## Ta4N5 (space group I4/m), O trapped at a vacancy of Ta, O next to 3 Ta and 1 N, host N displaced off the lattice sites, including the vacancy's formation, O taken from O2 gas, removed Ta referred to the pure element
PBEsol on rescaled r2SCAN geometries results
remark: not checked against measurements
solution energy without ZPE correction: 2.76 eV
ZPE-corrected solution energy (ZPE from r2SCAN): 2.80 eV